Simulation summary

W(110) (clean surface), tricarbonyl(cycloheptatriene)molybdenum adsorbed on a full inhibitor layer of pyridine (bound by pyridine → C5H4N* + ½ H2; 4.7 per nm²), less one molecule per cell,, in-plane cell area 1.48 nm²
functional: transition-state theory on r2SCAN+rVV10
remark: not checked against measurements; with estimated vibrations
log10 of the prefactor of molecular desorption in s⁻¹ at 250 °C: 17.9